PBE against the same mixture gives C3Ni2S6Ta6 (space group P-3m1, No. 164) (compare: mixture) an energy above the competing phase assemblage with the Perdew-Burke-Ernzerhof functional of 0.0 meV/atom.
PBE against the same mixture gives radium azide (space group C2/c, No. 15) (compare: mixture) an energy above the competing phase assemblage with the Perdew-Burke-Ernzerhof functional of 60 meV/atom.
PBE against the same mixture gives Ag2BaC4N4 (space group I4/mmm, No. 139) (compare: mixture) an energy above the competing phase assemblage with the Perdew-Burke-Ernzerhof functional of 301 meV/atom.
PBE against the same mixture gives Heusler AlPt2Sc (compare: mixture) an energy above the competing phase assemblage with the Perdew-Burke-Ernzerhof functional of 61 meV/atom.